First-principles data

AlBa<sub>2</sub>O<sub>3</sub>Cl in P4/nmm, #129 by DFT-PBEsol => hole mass (harmonic mean over directions) 1.574 m_e, shear modulus (Hill average) 38.58 GPa, Young's modulus (Hill average) 96.61 GPa, elastic constant C11 130.1 GPa, elastic constant C12 87.14 GPa
Pd<sub>4</sub>Si in Cmmm, #65 by DFT-r2SCAN => density of states within about 0.2 eV of the Fermi level 0.376 states/eV per atom